Computed values

Formula; Symmetry; Functional; Permittivity at 633 nm (ε1); Permittivity at 633 nm (ε2)
orthorhombic Ni2Pt; Cmcm; r2SCAN; -15; 25
rhombohedral SrCu2Al; R3m; r2SCAN; -6.3; 7.6
orthorhombic Mg2AgIn; Pmm2; r2SCAN; -23; 23
orthorhombic AgIn3Sn2; Cmmm; r2SCAN; -40; 23
Mg4Pd3Ga; P4/mmm; r2SCAN; -15; 13
rhombohedral Zr3Pt4; R-3; r2SCAN; 0.92; 21
NbFe2B4; Immm; r2SCAN; 6.0; 23
tetragonal Mg9ZnIn2; P4/mmm; r2SCAN; -29; 13
YScRuIr; F-43m; r2SCAN; -4.4; 11
NiIrCu2; P4mm; r2SCAN; -17; 25
monoclinic CuZn13; C2/m; r2SCAN; -34; 37
monoclinic CsPd2Cl8; P2/m; r2SCAN+rVV10; 4.2; 4.3